Calculated properties

[r²SCAN+rVV10] α-cristobalite SiO2(101) with a single-silanol density of 4.9 nm⁻², gain peak (mostly the O-H stretch of OH bonded to Hf; the highest in wavenumber of 3 such) in the infrared difference spectrum (after less before, reacting groups only, field normal to the surface, 20 cm-1 line width) of the step O-Hf(C5H5)(OH)2* + H2O → O-Hf(OH)3* + CpH (earlier: HfCp(NMe2)3 binds at O-H and loses NMe2 as HNMe2, then H2O replaces the grafted group's NMe2 with OH, releasing HNMe2 (twice)), 1.6 nm² surface cell (remark: not checked against measurements; the product may have lower forms): IR intensity gain per cell, expressed as a single line of equal peak height = 46 km/mol